Computed values

near-interface oxygen interstitial in a-HfO2/ML-WS2, z = 3.7 Å into a-HfO2 (z = 0 at interface 2), nearest bonded atoms 2 Hf at q = 0 and 4 Hf at q = -2; TASK (remark: one site in one model; includes a wider rearrangement of the stack; the defect moves or rebonds away from this site; its depth differs with its charge; the same calculation in HSE06 missed its lab check); U_eff (q = -1) -1.31 eV
Ta4N5 (I4/m), Zn on N's site, the lowest of the inequivalent sites; PBEsol on r²SCAN geometries (remark: not checked against measurements); E_sol(Zn) vs. bulk Zn and N2 4.02 eV
single Si atom adsorbed on monolayer 1T-PtS2; transition-state theory on rev-vdW-DF2 with r²SCAN+rVV10's prefactor (remark: the same calculation in r2SCAN+rVV10 missed its lab check on barriers); single-path hopping rate in the most favourable direction at 25 °C 6.9e+08 s⁻¹; single-path hopping rate in the most favourable direction at 100 °C 4e+09 s⁻¹; single-path hopping rate in the most favourable direction at 250 °C 3e+10 s⁻¹; single-path hopping rate in the most favourable direction at 400 °C 9.1e+10 s⁻¹
bond cleavage in NH3* yielding NH2* and H* on the (211) facet of Ir after preadsorption of 1.6 C5H4Et per nm², 1.82 nm² of surface per periodic cell; optB88-vdW//rev-vdW-DF2 (remark: the same calculation in rev-vdW-DF2 missed its lab check on clean surfaces' barriers); forward barrier E_a,fwd, referenced to the adsorbed reactant 0.91 eV; reverse reaction barrier with respect to separately adsorbed products 1.62 eV
gas-phase reaction between CoCl2 and SiF2 yielding the insertion product Co(SiClF2)Cl; transition-state theory with Eckart tunneling on r²SCAN-D4//ωB97X-D3(BJ) (remark: the same calculation in ωB97M-V missed its lab check on rates; in ωB97M-V at 300 °C it's limited by collisions, so only an upper bound; overstated, as the saddle lies below the reactants; may be far slower at low pressure); common logarithm of the high-pressure limiting rate coefficient in cm³ molecule⁻¹ s⁻¹ at 100 °C -9.5; common logarithm of the high-pressure limiting rate coefficient in cm³ molecule⁻¹ s⁻¹ at 200 °C -9.4; common logarithm of the high-pressure limiting rate coefficient in cm³ molecule⁻¹ s⁻¹ at 300 °C -9.4; common logarithm of the high-pressure limiting rate coefficient in cm³ molecule⁻¹ s⁻¹ at 400 °C -9.3
SiO2 on InGaZnO4 (both amorphous, model 2), O atom (bonded to 1 Ga at 1.93 Å, 1 Zn at 2.07 Å and 2 In at 2.14 to 2.31 Å; 3.2 Å from the defect's centre; 3.2 Å into the amorphous InGaZnO4 from the interface) at an O vacancy with added Cl (charge +1; 6.4 Å into the amorphous InGaZnO4 from the interface) in a stack; r²SCAN ΔSCF on HSE06 geometries (remark: atoms' shifts narrowly missed their lab check; one small model of the interface; includes a wider rearrangement of the stack); O 1s core-level shift (CLS) referenced to the same atom in the defect-free cell 1.12 eV
InP (F-43m), interstitial F at the P core of the 90° Shockley partial, Burgers vector 1/6⟨112⟩, line along ⟨110⟩, glide plane (111), core structure: glide set, with the double-period reconstruction, one defect per 16.7 Å of line; dielectric-dependent r²SCAN hybrid on r²SCAN geometries (remark: the same calculation in r2SCAN missed its lab check in Si; includes the potential of a charged line, which depends on the cell); segregation energy to the dislocation for charge state -1, sign chosen so that positive means attraction 0.83 eV
Se-doped monoclinic HfO2 (P21/c) with Se on 1.56% of anion sites, fully relaxed Hf32O63Se supercell; r²SCAN+rVV10; density 10.245 g/cm^3; effective phonon frequency of the polar modes 336 1/cm
N dangling bond (backed by two Si) with added F near the interface of Si3N4 on the polar faces of GaN, amorphous Si3N4 on GaN(000-1) (N face), interface no. 2, 1.8 Å from the interface into the Si3N4; r2SCAN meta-GGA (remark: one site in one model; shallow levels aren't counted; a lower structure may be missing; the passivant doesn't stay bonded at the defect; the defect moves or rebonds away from this site; the carrier is trapped on other atoms nearby); most stable defect charge state with the Fermi energy at the valence-band maximum of GaN 1 e; q (E_F at GaN CBM) -2 e
sapphire (aluminum oxide), Te-for-O substitution, total spin moment of 0 μB in the 0 charge state and 1 μB in the -1 charge state; HSE06 hybrid DFT (remark: one charge is never the lowest (negative U); one vibration describes it poorly; from an extrapolated curve; such values missed their lab check); electron–phonon coupling strength (Huang–Rhys factor) in charge state -1, from the geometry of charge state 0 80
InGaZnO4 (amorphous, surface OH: 6.9 nm⁻²), band of the Si-Cl stretch of Cl bonded to Si (the lower in wavenumber of 2 such; one mode per cell) at the reacting site after the step O-Si(SiCl3)Cl2* + H2O → O-Si(SiCl3)Cl(OH)* + HCl (earlier: Si2Cl6 binds at O-H and loses Cl as HCl; SiCl3 = trichlorosilyl), cell covering 1.2 square nanometres; rev-vdW-DF2 (remark: one small patch, and a learned potential made the glass; the product may have lower forms); average length of the bonds undergoing the stretching vibration 2.125 Å
the aqueous oxidation of the Si-Ge bond of Si(GeH3)3-GeH3 (a cluster model of SiGe) by H2O2 with F⁻, 3 further explicit waters, etchant at 1 mol/L, its parts already together, multistep oxidation; ωB97M-V/SMD//B3LYP-D4 (remark: this method missed its lab check); reactant complex (RC) electronic energy relative to infinitely separated reactants -26.0 kJ mol⁻¹; TS1 electronic energy relative to infinitely separated reactants (Si-O bond forming, 2 H transfers) 37.8 kJ mol⁻¹; relative electronic energy of the adduct intermediate (separated reactants set to zero) 29.8 kJ mol⁻¹; electronic energy of the second transition state relative to the separated reactants, Ge-O forms, Si-Ge breaks, O-O breaks and H transfer 76.3 kJ mol⁻¹; electronic energy of the exit-channel complex relative to the separated-reactant asymptote -426.7 kJ mol⁻¹
aluminium fluoride, primary knock-on aluminum atom, α-AlF3, coordination 6 (F), 176-atom cell at 0 K, knock-on direction ≈3° from [10-10] and 40° from the nearest bonded neighbour, miss distance 1.1 Å to the F atom 1.4 Å ahead; r²SCAN molecular dynamics (remark: not checked against measurements; a lower window of damage may have been missed; there may be one vacancy fewer); minimum recoil energy to create a vacancy–interstitial pair of either the recoiling atom or another atom 77.5 eV
near-interface H interstitial at SiO2 on GaN(1-100), site in a-SiO2 at 0.1 Å from interface no. 1, bound to 1 O in the +1 state and to 1 Si in the -1 state; TASK (remark: one site in one model; a metastable level in HSE06; the H stays a proton, with its electrons on the stack's own atoms; the same calculation in HSE06 missed its lab check); (0/-1) charge transition level above the VBM of GaN 1.92 eV
the aqueous cleavage of the Ti-N bond of Ti(NH2)3-NHTi(NH2)3 (a cluster model of a nitrogen-rich nitride of Ti) by water, 3 further explicit waters, in pure water, hydrolysis; ωB97M-V/SMD//B3LYP-D4 (remark: this method missed its lab check; the change with temperature is unreliable; the metal has fewer neighbors than in many solids, so may react far more easily than its film; the metal may hold too few waters; ωB97M-V's barriers on metals are below measured ones; forms with a further bridge, which can be much lower, were left out); Gibbs free energy barrier at 80 °C (largest rise from the reactants or any preceding minimum) 30.2 kJ mol⁻¹; log₁₀(k_TST/s⁻¹) per bond (pure H₂O, 80 °C) 8.4; Gibbs free energy barrier at 160 °C (largest rise from the reactants or any preceding minimum) 30.9 kJ mol⁻¹
ditantalum nitride (P-31m), V_Ta–S complex, 5 Ta and 1 N around the S atom, N of the host moved out of lattice position; r2SCAN meta-GGA (remark: not checked against measurements; the lowest interstitial has a host atom off its site, which may take a high barrier to reach; in the undisturbed crystal it would dissolve less, bind to vacancies more strongly and perhaps move faster); interstitial S–vacancy binding energy without zero-point correction (positive = attractive) 2.93 eV; E_b of interstitial S to the vacancy (with ZPE, E_b > 0 for attraction) 2.94 eV
Si–Ge bond cleavage in SiH(GeH3)2-GeH3 (SiGe cluster model) by HF2⁻ and NH4⁺ in aqueous solution, 1 M pre-complexed etchant, +3 explicit H2O, associative route; ωB97M-V/C-PCM//B3LYP-D4 (remark: this method missed its lab check; no saddle was found, so a constrained structure stands in for it; in ωB97M-V/SMD it lies below a neighboring minimum, so is no barrier from that side); ΔG(TS2, Si–Ge cleavage + H transfer) vs. separated reactants at 25 °C 99.4 kJ mol⁻¹
a-SiO2 surface at a coverage of 4.1 F nm⁻², etch step (*O)SiF3 + HF(g) + NH3(g) → *OH + NH3(g) + SiF4(g) (HF breaking the last Si-O back bond, with NH3 as the proton's relay; once the site has reacted with 2 HF), at the silicon atom originally bound to fluorine at 1.56, 1.57 and 1.57 Å and to oxygen at 1.60 Å, with the 1.60 Å bond being cleaved, 1.45 nm² slab model; r²SCAN+rVV10 (remark: one patch of a glass that a learned potential made; one site of one small amorphous model; the saddle covers only a later part of the step; the surface is metastable, as it has a lower form); change in outward dipole moment per cell from the initial surface to the transition state 0.60 e Å
monoclinic ZrO2 (P21/c), Co on Zr's site, charge 0, spin 5/2, about C1 symmetry, nucleus: O with 2 Zr at 2.02 to 2.03 Å and 1 Co at 2.06 Å, 2.06 Å from the atom with the most spin; PBEsol on HSE06 geometries; isotropic hyperfine parameter a for ¹⁷O -9.92 MHz; anisotropic ¹⁷O hyperfine coupling constant b (A∥ = a + 2b) -5.11 MHz; ¹⁷O C_Q -2.35 MHz; Voronoi spin population of the atom 0.159 electrons
Al3YN4 (Cm), Sr-for-Al substitution, ordered compound, not a random alloy, Wyckoff site 2a, 4 × N at d_avg = 1.96 Å; r2SCAN meta-GGA (remark: a lower state may be missing); number of unpaired electrons in the 0 charge state 1; number of unpaired electrons in the -1 charge state 0.0
dipolar dissociation (DD) channel e + MgH(NiPr2) → H⁻ + [Mg(NiPr2)]⁺ + e (gas phase, rearranged cation); ωB97M-V//ωB97X-D3(BJ) (remark: not checked against measurements); thermochemical threshold E_th(0 K) 8.73 eV
amorphous In-Ga-O with In:Ga = 1:5, O atom (bonded to 3 Ga; 3.47 Å from the defect) at interstitial H (charge +1; as a hydroxyl; nearest metals Ga at 2.4 Å, Ga at 2.5 Å, Ga at 2.6 Å, Ga at 2.8 Å and Ga at 3.1 Å); r2SCAN meta-GGA (remark: such values missed their lab check; a learned potential made the glass; includes a lasting rearrangement of the glass); nuclear quadrupole coupling constant C_Q of ¹⁷O 5.40 MHz; asymmetry parameter of the nuclear quadrupole interaction 0.22
Si(110) covered with hydrogen except at the reacting site, band of the bend of SiH bonded to Ge and two Si (2 modes per cell) beside the reacting site before the step SiH3CH3(g) → SiH2CH3* + H* (at two bonded surface atoms (bare Ge and bare Ge)), cell covering 1.3 square nanometres; rev-vdW-DF2; intensity-weighted average harmonic wavenumber 595 1/cm
niobium (Im-3m), Cl interstitial at the 1/2⟨111⟩ screw dislocation, b = 1/2⟨111⟩, ξ ∥ ⟨111⟩, defect repeated periodically every 8.5 Å along the line; GGA-PBEsol; nearest-neighbor distance of Cl in the bulk 2.24 Å; Löwdin charge of Cl in the bulk 0.47 e
H3O⁺-promoted hydrolysis of the Si–N bond of the Si3N4 model cluster SiF3-N(SiH3)2 in water, no additional explicit H2O molecules, 1 mol/L etchant, associative route; ωB97M-V/SMD//B3LYP-D4 (remark: this method missed its lab check; with so few waters the barrier may be far off; ωB97M-V's Si-N barriers are far below those from measured etch rates); gas-phase electronic energy component of the Gibbs free energy of activation at 25 °C -37.2 kJ mol⁻¹; solvation part of ΔG_act (continuum model, T = 25 °C) 90.9 kJ mol⁻¹; ZPE part of the Gibbs barrier (25 °C) 2.8 kJ mol⁻¹; thermal enthalpy component of the free energy barrier at 25 °C -1.6 kJ mol⁻¹; −TΔS‡ at 25 °C 39.0 kJ mol⁻¹
gas-phase dissociative ionization e⁻ + BBr3(NHMe2) → BBr3⁺ + HNMe2 + 2 e⁻; B2GP-PLYP-D3(BJ)//ωB97X-D3(BJ) (remark: not checked against measurements); thermochemical threshold E_th(0 K) 11.80 eV
N-site CH2 substitutional in a freestanding hexagonal BN sheet; r²SCAN+rVV10 (remark: the same atoms are lower as another defect; the conduction band edge is a weakly bound state; such values missed their lab check); trap depth E_c − E_t (+1/0) 3.38 eV; trap depth E_c − E_t (0/-1) 2.93 eV
zb-ZnO with 4.17% Se on the anion sublattice, fully relaxed Zn48O46Se2 supercell; HSE06 on r²SCAN+rVV10 geometries (remark: not checked against measurements); relative energy with respect to the wurtzite phase 23.4 meV per formula unit
bare Al(111) substrate, ordered monolayer of the thiol C11H22S (R-SH → RS* + ½ H2, R = undec-10-enyl), coverage 4.15 molecules nm⁻², 2 per surface cell; rev-vdW-DF2 (remark: this kind of calculation missed its lab check; such tilts were far too large); average angle between the molecular tails and the surface normal 42.5 degrees
C on Si's site near the interface of SiO2 on 4H-SiC(1-100), 2.7 Å into the amorphous SiO2 from interface 1, at a site bonded to 4 O, Fermi level at the VBM of 4H-SiC, against graphite and Si; r2SCAN meta-GGA (remark: one site in one model; not checked against measurements); formation energy for a defect charge of 0 7.25 eV; formation energy for a defect charge of -2 13.01 eV
AlPt (P2_13), suspended (100)-oriented film, 1.22 nm in thickness,, ordered adsorption of 4.2 Cl atoms per nm² on the upper surface of a film 10 atomic layers thick, both surfaces ending in Al/Pt and cut 0.92 Å above the next Al/Pt layer, current flow at 300 K along the in-plane <100> direction that conducts better; r2SCAN meta-GGA (remark: not checked against measurements); Sharvin conductance per unit width 4.20 G₀/nm; conductance per unit cross-section in the ballistic limit 0.267 ×10¹⁵ S/m²; (G_bal/A)/(G_bal/A)_bulk 1.32; conductivity ratio σ/σ_bulk assuming equal, constant relaxation times 1.07; ballistic conductance ratio G/G_clean (same crystallographic direction) 0.840
β-Si3N4(0001) with 6.0 NH2 and 6.0 NH per nm², etch step (*N)2(*NH)SiF + HF(g) + HF(g) → (*N)2SiF2···*NH2 + HF(g) (HF adding across the Si-N back bond (to *NH), with a second HF as the proton's relay), 1.50 nm² cell; r²SCAN+rVV10 (remark: not checked against measurements); ΔE_rxn (separated reactants → separated products) 0.05 eV; reaction energy before product desorption, relative to the separated reactants -0.71 eV; reaction energy of the product desorption step 0.76 eV